| Crystal | Symmetry | Case | Functional | Remark | Result |
|---|---|---|---|---|---|
| ZrTaMoSi6 | P2 | - | DFT (PBEsol) | - | bulk modulus B 182 GPa |
| Ti2Pt2GeSi | R3m | -3% biaxial strain in the (0001) plane, other dimensions held | DFT (PBEsol) | doubtful | mean high-frequency relative permittivity 17.95; directionally averaged long-wavelength refractive index 4.236 |
| HfPtS4 | P-3m1 | - | DD-RSH-CAM | - | theoretical bandgap 1.34 eV |
| FeNi$_{2}$CuN | No. 123 | - | DFT (r2SCAN) | - | net spin moment 0.65 μ_B/atom |